According to r2SCAN+rVV10, the band of the symmetric Si-O stretch of O bonded to two Si (mixed with the symmetric Si-C stretch of CH3 bonded to Si; rock of CH3 bonded to Si; one mode per cell) at the reacting site after the step O-H* + SiMe2(NMe2)2 → O-SiMe2(NMe2)* + HNMe2 on Q³ α-cristobalite SiO2(101) surface (4.9 SiOH nm⁻²) (simulation cell of 1.6 nm²) (remark: the product may have lower forms; less sure, as it couples to atoms that were held) has a share of the named motion in the band of 23 %.
At the harmonic transition-state theory on optB88-vdW//rev-vdW-DF2 level, the MoH2* + H* → MoH* + H2* step on the (110) surface of Mo (remark: the same calculation in rev-vdW-DF2 missed its lab check on barriers; only an estimate, as no saddle converged) shows a log10 of the forward rate constant in s⁻¹ (200 °C, per site at unit coverages) of 1.1, a log10 of the forward rate constant in s⁻¹ (300 °C, per site at unit coverages) of 3.3, a log10 of the forward rate constant in s⁻¹ (400 °C, per site at unit coverages) of 4.9 and a log10 of the backward rate constant in s⁻¹ (300 °C, per site at unit coverages) of 11.8.
At the hybrid DFT (HSE06) level, H interstitial in 1:4:1 (In:Ga:Zn) amorphous In-Ga-Zn oxide (mean across sites) (remark: a learned potential made the glass; not checked against measurements; the RPA puts such levels lower in energy) shows a transition level below conduction band (+1/-1, counting only the hydride at -1) of -0.57 eV.
According to RPBE//r2SCAN+rVV10, HfO2 (amorphous, initially bare) after HF adsorption to a surface coverage of 0.8 per square nanometer (cell area 1.20 nm²) (remark: one patch of a glass that a learned potential made) has a shift of the vacuum level from the unmodified surface (against the potential deep in the slab) of -0.05 eV.